Simulation summary

[HSE] PbSnBeMgP2As2 (P1, No. 1) (remark: doubtful): average electron effective mass = 0.18 m_e
[optB88-vdW] cesium copper sulfide (CsCu4S3) (P4/mmm, No. 123) (remark: doubtful: the average over energy may be far from the value at the Fermi level itself, and can even change the other way): near-Fermi-level density of states (DOS, window half-width ≈ 0.2 eV) = 0.564 states/eV per atom
[SevenNet-0 (machine-learned potential)] Tl2SrBa2AsP3 (Cm, No. 8): mean atomic volume = 29.4 Å^3/atom
[GGA-PBEsol] AgCu2AsSe4 (Pmn21): theoretical density = 5.863 g/cm³, average nearest-neighbour interatomic distance = 2.394 Å, a-axis lattice constant = 8.043 Å, length of lattice vector b = 6.752 Å, c-axis lattice parameter = 6.528 Å, mean Se-site bond distance (CN = 4) = 2.440 Å
[PBEsol+D3(BJ)] ordered Zn0.5Cd0.5N2F2 (C2/m, No. 12) (remark: doubtful: the result may have an error that comes from the set-up or the analysis): ω_max(Γ) of the simulation cell = 2306 1/cm
[LDA (VWN)] Co-Al compound CoAl7 (Fm-3m, No. 225), same cell size and shape as CoPd7: near-Fermi-level density of states (DOS, window half-width ≈ 0.2 eV) = 0.509 states/eV per atom, largest atomic spin magnetic moment = 0.000 μB
[r2SCAN+D3(BJ)] Sn2ZrS4Se2 (Cm, No. 8), +1.5% biaxial (010) strain at constant perpendicular cell length: strain energy Es = 2.548 meV/atom, mean in-plane stress (negative in compression) = 1.070 GPa
[r²SCAN] Zr3NiO (Cmcm), +1.5% biaxial strain in the (010) plane: a-axis lattice constant = 3.385 Å, length of lattice vector b = 10.81 Å, c-axis lattice parameter = 8.918 Å, theoretical density = 7.088 g/cm³, average nearest-neighbour interatomic distance = 2.378 Å, shortest O–neighbor distance in the first coordination shell = 2.295 Å